| crystal | symmetry | system | method | substitution energy E<sub>sub</sub> [eV] |
|---|---|---|---|---|
| Ba<sub>2</sub>O<sub>6</sub>RuTa | Fm-3m | In at the Ta position, 1 in 4 | r2SCAN meta-GGA | 5.5 |